First-principles data

When orthorhombic LaAu2In4 (Pnma) is calculated with BEEF-vdW, the ΔEf is -0.42 eV/atom.

When cubic MgPd2Ag (Fm-3m) is calculated with r2SCAN meta-GGA, the mean E_vac for a set of vacancies is 1.02 eV.